r2SCAN with HSE06 band edges predicts that Sm replacing Sr in SrSi<sub>7</sub>P<sub>10</sub> (#1) (remark: 4f levels left out) has a (+/0) charge transition level above the VBM of 1.25 eV and a donor ionization energy (+/0) of 0.11 eV.

r²SCAN predicts that the (100) surface of BaAgSeF (P4/nmm) (ending in BaAgSeF over BaAgSeF) has a Δz of surface Ag (positive away from the slab center) of -0.45 angstrom, a Δz of surface Ba (positive away from the slab center) of -0.16 angstrom, a Δz of surface Se (positive away from the slab center) of 0.09 angstrom and a Δz of surface F (positive away from the slab center) of 0.06 angstrom.

r²SCAN predicts that an electron trapped by its own lattice distortion in MgGaF<sub>5</sub> (#20) has a stabilisation energy of the self-trapped state of 0.63 eV, a level depth from the CBM (E<sub>CBM</sub> − E) of 3.02 eV, an energy cost of the lattice distortion of 2.39 eV and a hopping energy barrier E<sub>hop</sub> of 0.51 eV.

r²SCAN predicts that YPd<sub>5</sub>As(100) (#123) (top layer a half layer of YPd<sub>2</sub>, then Pd<sub>3</sub>As) has a Δz of surface Y (positive away from the slab center) of -0.05 angstrom and a Δz of surface Pd (positive away from the slab center) of -0.16 angstrom.

r2SCAN with HSE06 band edges predicts that an O vacancy in Li<sub>2</sub>Ti<sub>6</sub>O<sub>13</sub> (#12) (site 4i at 0.16 0 0.9, in the growth that favours it most) (remark: further charges may be stable) has a midgap formation energy of -0.89 eV.

r²SCAN predicts that an electron trapped by its own lattice distortion in SrS<sub>3</sub> (#113) has a stabilisation energy of the self-trapped state of 0.47 eV, a level depth from the CBM (E<sub>CBM</sub> − E) of 1.61 eV, an energy cost of the lattice distortion of 1.14 eV and a hopping energy barrier E<sub>hop</sub> of 0.33 eV.

r2SCAN+rVV10 with HSE06 band edges predicts that Ho replacing Te in ZnMoTeO<sub>6</sub> (#18) has a number of unpaired electrons outside 4f shells in charge state +1 of 0.00, a number of unpaired electrons outside 4f shells in charge state 0 of 1 and a number of unpaired electrons outside 4f shells in charge state -1 of 0.00.

r2SCAN+rVV10 with HSE06 band edges predicts that an interstitial H atom in BaTeS<sub>3</sub> (#62) has a zero-phonon line energy E<sub>ZPL</sub> for capture of a hole by the defect with charge -1 of 1.47 eV, a Franck–Condon shift for hole capture at charge -1 of 0.49 eV, an emission peak energy for radiative hole capture in charge state -1 of 0.98 eV and a PL FWHM (300 K, hole capture, initial charge -1) of 0.39 eV.

r2SCAN with HSE06 band edges predicts that Si on S's site in zinc-blende ZnS (F-43m) has a (4+/3+) charge transition level above the VBM of 0.57 eV, a (4+/3+) charge transition level below the CBM of 2.80 eV, a (+/0) charge transition level above the VBM of 1.08 eV, a donor ionization energy (+/0) of 2.29 eV, an acceptor ionization energy (0/-) of 1.76 eV and a (0/-) charge transition level below the CBM of 1.61 eV.

r2SCAN+rVV10 gives a chemically disordered alloy of Pb<sub>x</sub>La<sub>1−x</sub>S (x = 0.733) (#225) (remark: The cell didn't keep the structure that is given, since its atoms lie 0.37 Å (rms) from their sites and it was strained by 5%, so its values are those of a distorted form) a cell volume per atom of 27.2 Å³/atom.

HSE predicts that Ge on Al's site in wurtzite AlN (P63mc) has a net magnetic moment of the defect with charge +1 of 0 Bohr magnetons and a net magnetic moment of the defect with charge -1 of 0 Bohr magnetons.

r2SCAN+U gives Fe<sub>10</sub>O<sub>11</sub>(010) (#2) (top layer O, then Fe and O) a Δz of surface O (positive away from the slab center) of -0.08 angstrom.

r²SCAN gives TaNbO<sub>4</sub>(001) (#12) (top layer O, then Ta) a Δz of surface O (positive away from the slab center) of -0.01 angstrom.

r2SCAN with HSE06 band edges gives N replacing O in LaBiCu<sub>2</sub>O<sub>2</sub>Se<sub>2</sub> (#99) (in the growth that favours it most) an E<sub>form</sub> at the VBM (q = 0) of 3.23 eV and an E<sub>form</sub> at the VBM (q = -1) of 3.24 eV.

r²SCAN predicts that an isolated Sn solute atom in auricupride (Cu<sub>3</sub>Au) (remark: it replaces Au) has an enthalpy of solution at saturation of 0.57 eV and a relaxation volume ΔV<sub>rel</sub> of 4.2 Å³ per solute atom.

r²SCAN gives BaPt<sub>3</sub>Au<sub>2</sub>(0001) (#191) (top layer BaAu<sub>2</sub>, then 3 Pt) a work function of 4.12 eV.

r²SCAN predicts that a neutral Si vacancy in Pd<sub>4</sub>Si (#65) (Si-rich) has a formation energy of the unrelaxed defect of 3.60 eV and a change in net magnetic moment of 0.0 Bohr magnetons.

HSE gives a Ho-on-Li antisite defect in Li<sub>6</sub>Ho(BO<sub>3</sub>)<sub>3</sub> (#14) (site 4e at 0.43 0.0 0.32) (remark: further charges may be stable; 4f levels left out) a (2+/0) charge transition level above the VBM of 5.10 eV, a (2+/0) charge transition level below the CBM of 1.49 eV, a (0/2-) charge transition level above the VBM of 5.98 eV and a (0/2-) charge transition level below the CBM of 0.61 eV.

RPA+ on r2SCAN's orbitals gives H migration by the interstitial mechanism in BN (hexagonal, charge +1) (remark: this method missed its lab check) a migration barrier in the (0 0 1) plane of 0.84 eV.

r²SCAN predicts that N migration by the vacancy mechanism in ZnO (wurtzite, on O's site, paired with a vacancy of O, charge +1) (remark: this method missed its lab check) has a migration barrier in the (0 0 1) plane of 1.49 eV.

r2SCAN+rVV10 with HSE06 band edges gives a Cd vacancy in HgCd<sub>3</sub>Te<sub>4</sub> (#121) (site 2b at 0 0 0.5, in the growth that favours it most) (remark: further charges may be stable) a midgap formation energy of 1.08 eV.

r2SCAN with HSE06 band edges gives F replacing O in SrMoO<sub>4</sub> (#14) (site 4e at 0.34 0.6 0.01) (remark: further charges may be stable) a zero-phonon line energy E<sub>ZPL</sub> for capture of a hole by the defect with charge 0 of 4.17 eV, a Franck–Condon shift for hole capture at charge 0 of 1.15 eV, a mean energy of the phonons coupled to hole capture by a centre of charge 0 of 68 meV, a classical barrier height E<sub>b</sub> for nonradiative h⁺ capture at q = 0 of 1.98 eV, an emission peak energy for radiative hole capture in charge state 0 of 3.01 eV and a PL FWHM (300 K, hole capture, initial charge 0) of 0.71 eV.

r2SCAN with HSE06 band edges gives a Mg interstitial in Mg<sub>2</sub>SiO<sub>4</sub> (#164) (remark: further charges may be stable) a no. of unpaired e⁻ (charge +2) of 0.00 and a no. of unpaired e⁻ (charge +1) of 1.

HSE gives an interstitial H atom paired with an interstitial H atom in HfZrO<sub>4</sub> (#7) (an ordered alloy) a (2+/0) charge transition level above the VBM of 3.80 eV, a (2+/0) charge transition level below the CBM of 1.78 eV, a (0/2-) charge transition level above the VBM of 3.97 eV and a (0/2-) charge transition level below the CBM of 1.61 eV.